According to DFT-r2SCAN, LiBiO3 (R3c) has an average electron effective mass of 0.49 m₀.

At the DFT-PBEsol level, Ir5Ge2Si3 (P2/m) (at 4.5 GPa) shows an electronic DOS in a window of about ±0.2 eV centered on the Fermi energy of 0.357 states/eV per atom.

According to PBEsol+D3(BJ), Cs2RbAsF6 (Fm-3m) has a Poisson's ratio (Hill) of 0.346, an aggregate compressional wave velocity V_P of 3.729 km/s, a transverse wave speed c_T in a polycrystalline solid of 1.808 km/s and a Debye temperature (elastic) of 222.6 K.

At the PET-OMat-S (machine-learned potential) level, LaSrZn2Sn2 (P-3m1, No. 164) shows a C44 of 28.11 GPa, a Poisson's ratio (Hill) of 0.216, an aggregate compressional wave velocity V_P of 3.764 km/s, a transverse wave speed c_T in a polycrystalline solid of 2.264 km/s and a Debye temperature (elastic) of 246.1 K.

According to G0W0+BSE, AlB2N3 (P63/m) has a RI at 589 nm (incl. excitons) of 2.143.

According to DFT-PBEsol, Ni5Cu3 (Cmmm, No. 65) has an electronic DOS in a window of about ±0.2 eV centered on the Fermi energy of 1.238 states/eV per atom, a DOS spin polarization near E_F of -47.77 %, a G_H of 82.68 GPa, an E_VRH of 218.8 GPa, a largest atomic spin magnetic moment of 0.441 μB and a Poisson's ratio (Hill) of 0.323.

According to DFT-r2SCAN, Mn5Ir (Cmmm, No. 65) has a compression modulus of 106 GPa.

According to OFR2, IrPt (I4_1/amd, No. 141) (on the lattice of IrCo) has a calculated band gap of 0.0 eV.

According to TM, Ta3Pt2Ni (P21/m) (on the lattice of Zr3Pt2Ni) has an electronic DOS in a window of about ±0.4 eV centered on the Fermi energy of 0.858 states/eV per atom.

At the PET-OMat-S (machine-learned potential) level, D1a MoNi4 (+1.5% uniaxial strain along [110], other dimensions held) shows an energy relative to the unstrained structure of 2.587 meV atom⁻¹ and a σ (uniaxial, tension positive) of 4.690 GPa.

According to SG4, C8H4N2S2 (P2_1/c, No. 14) has a harmonic mean of the directional hole effective masses of 2.664 m₀.

According to DFT-HSE06, Y5Te7 (C2/m, No. 12) (remark: doubtful: it includes the strain energy of another functional's geometry) has a ΔH_f of -1.7 eV per atom.